CaFe(CN)₂ in R3̄m
functional: r²SCAN
formation energy: -0.1 eV/atom